the aqueous half-reaction [Ru(NH3)3(H2O)4]⁴⁺ + e⁻ ⇌ [Ru(NH3)3(H2O)3]³⁺ + H2O; PBE0-D3(BJ)/SMD//B3LYP-D4 with no outer waters and a literature proton hydration energy (remark: the same calculation in ωB97M-V/SMD missed its lab check; the method's mean absolute error on like measurements is 0.38 V); standard-state reduction potential referenced to SHE: 3.03 V
rock-salt PbSe [Fm-3m], Fe(Pb) defect; DD-RSH-CAM; closest iron–selenium distance, charge state 0: 2.62 Å; Δr(Fe) from the lattice site, q = 0: 0.33 Å
a-In–Ga–Zn–O with cation ratio In:Ga:Zn = 1:4:1, O atom (bonded to 3 Ga and 1 Zn; 2.31 Å from the defect) at an O vacancy holding one H (charge +1; as H on metal; the missing O was bonded to 1 In, 1 Ga and 2 Zn; nearest metals Zn at 1.9 Å, Zn at 1.9 Å, In at 2.2 Å, Ga at 2.5 Å and Ga at 3.6 Å); r²SCAN (remark: such values missed their lab check; a learned potential made the glass); ¹⁷O quadrupole coupling C_Q (eQV_zz/h): 1.38 MHz; η_Q: 0.57
reaction AlH3(N(CH3)3)* → AlH2(N(CH3)3)* + H* on Ru(0001) precovered with 2.5 acac per nm², 1.59 nm² cell, acac: acetylacetonate; RPBE//rev-vdW-DF2 (remark: the top lies below the separated reactants or products); intrinsic activation energy of the surface step, from the adsorbed reactant: -0.21 eV; transition-state energy relative to the gas-phase reactant: -1.81 eV
RuF5 on CH3-covered, Al-terminated RuAl(100) (CH3 coverage 5.6 nm⁻²), surface cell area 1.07 nm²; rev-vdW-DF2 (remark: the layer rearranges into a higher form than its reference, and a lower one may exist); net adsorbate charge (Bader partitioning of the electron density): -2.82 e; ΔΦ (after minus before adsorption): 1.30 eV; highest harmonic wavenumber of the adsorbate: 584 cm-1
amorphous In-Zn-O with In:Zn = 1:3, O atom (bonded to 5 Zn; to 4 Zn without the defect; 3.18 Å from the defect) at interstitial H (charge -1; as H on metal; nearest metals Zn at 1.6 Å, In at 1.9 Å, Zn at 2.7 Å, Zn at 3.0 Å and Zn at 3.1 Å); r²SCAN (remark: such values missed their lab check; a learned potential made the glass; usually not the lowest form at this charge); ¹⁷O quadrupole coupling C_Q (eQV_zz/h): -2.49 MHz; η_Q: 0.27
Re at the coincidence interface between Cu(111) and bcc Ta(110), 1 solute per 0.78 nm², 14:10 surface unit cell match, twist angle 10.2°, Ta strain 3.1% and -2.7%; GGA-PBEsol (remark: the same calculation in r2SCAN missed its lab check; an idealized interface, with no sites tried inside the Ta; the conductor would break within itself first); change in ideal work of separation per segregant atom, Rice-Wang thermodynamic model, segregant on the Cu fracture surface (negative if embrittling): 1.41 eV
hafnium zirconium oxide (HfZrO4) [Pc], Sc(Hf)–F(O) pair, polar orthorhombic phase, Hf and Zr in alternate (001) planes, charge -1, spin 1/2, on the O site with 2 Hf and 1 Zr at a mean 2.11 Å, about C1 symmetry, nucleus: Hf with 7 O at 2.06 to 2.32 Å, 3.26 Å from the atom with the most spin; DD-PBE0 on HSE06 geometries; spin density integrated over the atom's Voronoi cell: 0.082 electrons
the reaction SiH3CH3* → SiH2CH3* + H* on Si-terminated NbSi2(10-12) precovered with 9.1 Cl per nm², 1.53 nm² cell; optB88-vdW//rev-vdW-DF2 (remark: the same calculation in rev-vdW-DF2 missed its lab check on clean surfaces' barriers; the surface itself rearranges; the layer rearranges into a higher form than its reference, and a lower one may exist; the layer rearranges into a lower form than its reference; the layer has a lower arrangement that the search missed; the search may have missed a lower arrangement of the layer; may include a further rebuilding of the surface; the barrier may be far too high, as the top wasn't joined to the reactant; getting through the layer probably has a higher barrier; no saddle, as the path falls straight to the products); height of the proposed path's energy maximum above the individually adsorbed products: 0.56 eV
the reaction SiCl2F2* → SiCl2F* + F* on Si-terminated ZrSi2(021) (axes c < a < b); rev-vdW-DF2 (remark: this method missed its lab check; DFT didn't follow the whole path); intrinsic activation energy of the surface step, from the adsorbed reactant: 0.51 eV; transition-state energy relative to the gas-phase reactant: 0.21 eV
Pt [Fm-3m], Br trapped at a vacancy, Br next to 12 Pt; r²SCAN (remark: run without spin, though r2SCAN would give the crystal moments); minimum Br-Pt distance: 2.53 Å; d(Br–V_Pt) with the vacancy at the nearest ideal Pt site: 0.47 Å
ferroelectric Pca2_1 HfO2(001) film sandwiched between Mo(110) electrodes under short-circuit conditions, 8 cation planes thick, bcc Mo strained to fit the film, abrupt single-domain model, polarization counted from cubic fluorite, with 1/2 O removed and 1/2 N added for each outermost cation at its top interface, polarized away from the top interface; r2SCAN+rVV10 (remark: not checked against measurements); out-of-plane polarization at the film center normalized to the bulk value: 103 %
reaction Co(Me-amd)2* → Co(CH3NC(CH2)NCH3)(Me-amd)* + H* on Si-terminated CoSi2(111) precovered with 8.1 H per nm², 1.49 nm² cell, Me-amd: N,N'-dimethylacetamidinate; rev-vdW-DF2 (remark: this method missed its lab check on clean surfaces' barriers; the layer has a lower arrangement that the search missed); transition-state energy relative to the gas-phase reactant: -2.87 eV
amorphous Ga-Zn-O with Ga:Zn = 1:5, O atom (bonded to 4 Zn; 3.98 Å from the defect) at interstitial H (charge -1; as a hydroxyl; nearest metals Zn at 2.3 Å, Zn at 2.3 Å, Zn at 2.4 Å, Zn at 2.6 Å and Zn at 2.9 Å); LAK on r2SCAN geometries (remark: such values missed their lab check; a learned potential made the glass; it may ionize in a larger cell; metals trap two of the electrons, and in HSE06 such forms are almost never as stable as charge +1; includes a lasting rearrangement of the glass); ¹⁷O quadrupole coupling C_Q (eQV_zz/h): -2.10 MHz
HfSiO4 [I41/amd], Ti on Hf's site next to a vacancy of O, charge -1, spin 1/2, about Cs symmetry, nucleus: O with 1 Si at 1.61 Å, 1 Ti at 2.13 Å and 1 Hf at 2.20 Å, 2.13 Å from the atom with the most spin, mean of 2 alike; DD-PBE0 on HSE06 geometries; ¹⁷O isotropic hyperfine coupling constant: 4.91 MHz; ¹⁷O anisotropic hfi parameter (A∥ − a)/2: -1.90 MHz; spin density integrated over the atom's Voronoi cell: 0.019 electrons
an As dangling bond (backed by two Ga and one As) with O in place of the As near the interface of Al2O3 on As-terminated GaAs(001), 1.2 Å into the GaAs from interface 2, the lower As-terminated (001) face of GaAs against Al2O3; TASK (remark: one site in one model; the same calculation in HSE06 missed its lab check); E(-1/-2) − E_V, with E_V of GaAs: 0.79 eV
amorphous Ga-Zn-O with Ga:Zn = 1:2, O atom (bonded to 1 Ga and 2 Zn at 1.87 to 2.03 Å), quenched structure 4, no defects; LAK on r2SCAN geometries (remark: such values missed their lab check; a learned potential made the glass); ¹⁷O quadrupole coupling C_Q (eQV_zz/h): 4.54 MHz
Al(CH3)2Cl* → Al(CH3)2* + Cl* on Al-terminated θ-CuAl2(001) with 6.8 I/nm² preadsorbed, surface cell area 1.46 nm²; r2SCAN+rVV10//rev-vdW-DF2 (remark: the same calculation in rev-vdW-DF2 missed its lab check on clean surfaces' barriers; the saddle has no imaginary mode on a rigid slab; the surface itself rearranges; any barrier to entering the layer is left out); transition-state energy relative to the gas-phase reactant: 0.16 eV
orthorhombic PbZrO3, Mn(Zr) defect; HSE (remark: less sure for a partly filled d or f shell; the host's gap is unsure; this method missed its lab check); (0/-) charge transition level above the VBM: 1.19 eV; (0/-) charge transition level below the CBM: 2.74 eV; (-/2-) charge transition level above the VBM: 1.97 eV; (-/2-) charge transition level below the CBM: 1.96 eV
alpha-quartz SiO2, Li(i)–N(O) pair, charge -1, spin 1/2, about C1 symmetry, nucleus: Si with 4 O at 1.60 to 1.62 Å, 3.14 Å from the atom with the most spin; DD-PBE0 on HSE06 geometries (remark: this charge is never the stable one); spin density integrated over the atom's Voronoi cell: 0.006 electrons
slab model of the tetragonal HfO2 (112) surface (P42/nmc, free-standing, 8 cation layers), planes indexed using lattice constants 3.6, 3.6, 5.2 Å, after adsorption of 2 H2O on each face of the 36 Å² cell; one-shot HSE06 on r2SCAN+rVV10 orbitals and geometries (remark: the same calculation in r2SCAN+rVV10 missed its lab check; it may have no barrier to the lower form; only metastable); specific surface energy (mean of both faces, relative to the crystal and free H2O at 0 K): 0.06 J/m2
cubic Co [Fm-3m], F atom adsorption on the (111) surface, non-reconstructed (332) vicinal, 11.3 Å terraces separated by close-packed type-B steps with triangular microfacets, F at the step in 2-fold coordination with edge Co, F–F spacing 7.3 Å along the step; GGA-PBEsol; vertical distance above the unrelaxed step edge: 1.26 Å; lateral offset from the unrelaxed step edge toward the lower terrace: 0.62 Å; minimum F-Co distance: 1.91 Å
I-adsorbed Ir(100) (θ = 10.2 I/nm², initially adsorbate-free surface), 1.18 nm² surface cell; rev-vdW-DF2//r2SCAN+rVV10 (remark: a rebuilt layer, which a real surface needn't reach; r2SCAN+rVV10 missed its lab check on level shifts); vacuum level relative to the Fermi level: 5.89 eV; ΔΦ relative to the unmodified surface: 0.08 eV
isolated ZnO(10-10) slab of 6 cation planes built from the P6_3mc wurtzite phase, 2 × 1 lateral supercell, no passivation, In_Zn ×1 and N_O ×1 per 34 Å² cell, dopants in the second cation plane; PBEsol on r2SCAN+rVV10 geometries (remark: the same calculation in r2SCAN+rVV10 missed its lab check); In dopant segregation energy referenced to the mid-film position, negative for favorable segregation: -0.114 eV per In